Computed values

compound, symmetry, functional, remark, magnetization M [μ_B/atom]
SiS2, P41212, HSE06+D3, -, 0.00
BeLiSbO₃, P1̄, r2SCAN, -, 0.00
Tl₃Ca₇N₂, Cmmm, PBE, -, 0.00
AuPtLa, Imma, r2SCAN+rVV10, -, 0.00
BiKCs₂F₆, I4/m, r2SCAN+rVV10, -, 0.00
Zr₆GeSb₂, P6̄2m, PBE, -, 0.00
Ni₂LiF₆, P4₂/mnm, r2SCAN, -, 0.00
NaAsS2, P21/c, r2SCAN+rVV10, -, 0.00
Be5Se3S2, Cmc21, HSE06, -, 0.00
LiLaTi2O6, Pmc21, r2SCAN, -, 0.00
NbSr₂O₃N, Cmc2₁, HSE06, -, 0.00
SnIrY, P6̄2m, r2SCAN, -, 0.00
Ca3Al2As4, C2/c, r2SCAN, -, 0.00
NaAg(CN)2, C2/m, r2SCAN, -, 0.00
AlFeBi₂O₆, C2/m, PBEsol, -, 0.00
Cr₂KSi₂O₈, C2/m, r2SCAN, the magnetic order is undecided, 0.38
Tl₄RbCl₅, P2₁, r2SCAN+rVV10, -, 0.00
SnAg₄CaTe₄, P2/m, HSEsol, -, 0.00
Nb₂HfSi, I4̄, r2SCAN, -, 0.00
rutile MnO₂, -, HSE06, -, 0.00
In₂NiEu, Cmcm, PBE, -, 1.75
HfAc₃As₅, P6₃/mcm, PBEsol, -, 0.00
AuCa₂Sb, Fm3̄m, r2SCAN+rVV10, -, 0.00
TcSb₂O₅, C2/m, r2SCAN, -, 0.00